DFT results

transition-state theory on optB88-vdW//r2SCAN+rVV10 run on bare amorphous HfO₂ substrate, bis(ethylcyclopentadienyl)ruthenium adsorbed, 1.19 nm² cell, gas at 10 Pa (remark: not checked against measurements; crowded by its periodic images; one patch of a glass that a learned potential made) finished: log10 of the equilibrium site occupancy (fraction of sites) by the intact molecule at 250 °C, neglecting reactions = -0.3